clean Si(111)-2×2 with adatoms, band of the wag of SiH2 bonded to Cl and Si (one mode per cell) at the reacting site after the step SiH2Cl2(g) → SiH2Cl* + Cl* (at an adatom and the nearest rest atom (bare Si and bare Si)), 1.5 nm² cell / r²SCAN+rVV10 (remark: the product may have lower forms) / harmonic frequency 797 cm-1 / harmonic frequency with H replaced by D 600 cm-1